Hf2O(AsO4)2 (C2/m) was studied in r2SCAN, where its nearest neighbours (As–O) equals 1.65 Å and its nearest neighbours (Hf–O) equals 2.00 Å.
LaNi3Cu9 (C2/m) was studied in r2SCAN, where its volume equals 13.0 Å³ per atom.
Within r2SCAN+SOC, K3Ag3MgBr8 (R-3m) is found to have a valence spin splitting of 0.00 meV, a valence spin splitting coefficient α of 0.00 eV Å, a conduction spin splitting of 0.00 meV and a conduction spin splitting coefficient α of 0.00 eV Å.
Within r2SCAN+U, β-CoB4O7 is found to have a mean Bader charge (Co) of 1.47 e, a mean Bader charge (B) of 2.44 e and a mean Bader charge (O) of -1.60 e.
Within r2SCAN, Hf5ZrZn6 (Immm) is found to have a unscreened plasma energy of free electrons of 2.55 eV, a least unscreened plasma energy over polarisations of 2.46 eV, a lowest plasmon of 16.03 eV, a sunlight absorbed by an opaque piece of 44 %, a daylight through a 10 nm film of 17 % and a width of hyperbolic range of 0.00 eV.
Ag4MnGe2S7 (Cc) was studied in r2SCAN, where its net magnetic moment equals 0.00 μB per atom.
Within r2SCAN+U, La2CoSnO6 (P21/c) is found to have a sizes of spin moments (with spin-orbit coupling, Co) of 2.62 μB.
MgV4Sb2(PO4)6 (C2) was studied in r2SCAN+U, where its largest spin moment within a sphere equals 2.20 μB and its best other order less best altermagnet equals -0.8 meV per magnetic atom.
Sc3PbC (Pm-3m) was studied in r2SCAN, where its field gradient Vzz (Sc) equals -11.2 ×10²¹ V/m², its field gradient's asymmetry (Sc) equals 0.00, its quadrupole coupling size (Sc) equals 59.8 MHz, its highest NQR line (Sc) equals 12.8 MHz, its field gradient Vzz (Pb) equals 0.00 ×10²¹ V/m² and its field gradient Vzz (C) equals 0.00 ×10²¹ V/m².
Within r2SCAN+rVV10, Ba2Zn2Sb3 (C2/m) is found to have a formation energy of -0.82 eV per atom.
NiBSe3 (C2/m) was studied in r2SCAN+rVV10, where its elastic constant (C46) equals -2.4 GPa.
Within r2SCAN, RbKIn2Br4 (P2/m) is found to have a r2SCAN gap without the coupling of 2.83 eV.
Within r2SCAN, LuMn2 (Cmcm) is found to have a states at the Fermi level per eV per atom of its element (Lu 5d) of 0.76, a states at the Fermi level per eV per atom of its element (Lu 4f) of 0.004 and a states at the Fermi level per eV per atom of its element (Mn 3d) of 0.48.
Within r2SCAN, Fr4KF5 (I4/m) is found to have a nearest neighbours (K–F) of 2.71 Å and a nearest neighbours (Fr–F) of 2.98 Å.
Within r2SCAN, Ta2NbMn3 (P4/mmm) is found to have a quadrupole coupling size (Nb) of 1.91 MHz and a highest NQR line (Nb) of 0.318 MHz.
Lu4Sc2C3S3 (C2/c) was studied in r2SCAN shifted to the HSE06 gap, where its calculated onset above band gap equals 0.61 eV, its onset of direct absorption at 10 per μm equals 1.25 eV, its direct absorption at 589 nm equals 18 per μm and its efficiency of an ideal solar cell 0.5 μm thick by direct absorption equals 8.9 %.
MgV4O10 (Pm) was studied in r2SCAN+U, where its formation energy equals -2.46 eV per atom.
LaSbOTe2 (P4/nmm) was studied in r2SCAN+rVV10, where its electrons per atom (filled shells, Te 5p) equals 4.4 and its band centre from the Fermi level (filled shells, Te 5p) equals -2.32 eV.
Within r2SCAN shifted to the HSE06 gap, NaLaZr2O6 (Imm2) is found to have a refractive index at 589 nm (along a) of 2.05, a refractive index at 589 nm (along b) of 2.06 and a refractive index at 589 nm (along c) of 2.07.
Ca2AgGa6Sn (P-4m2) was studied in r2SCAN, where its nearest neighbours (Ga–Ga) equals 2.44 Å, its nearest neighbours (Ag–Ga) equals 2.72 Å, its nearest neighbours (Ga–Sn) equals 2.72 Å and its nearest neighbours (Ca–Ga) equals 3.30 Å.
Within r2SCAN+rVV10, CsICl4 (C2/c) is found to have a formation energy of -1.10 eV per atom.
Ba2SrO3 (Immm) was studied in r2SCAN+SOC, where its r2SCAN gap with the coupling equals 2.56 eV.
Within r2SCAN+U shifted to the HSE06 gap, Li2CrVO4 (C2/m) is found to have a refractive index at 589 nm (nearly perpendicular to the bc plane) of 1.95, a refractive index at 589 nm (at 6° from c) of 2.13 and a refractive index at 589 nm (along b) of 2.34.
Within r2SCAN+U, Na3Cr3SnO8 (R-3m) is found to have an electron density of states mass of 3.6 m_e, an effective density of conduction states at 300 K of 1.7e+20 per cm³, a distance to the next conduction band of its spin of 0.13 eV, a hole mass of 7.5 m_e, a hole density of states mass of 5.2 m_e and an effective density of valence states at 300 K of 2.9e+20 per cm³.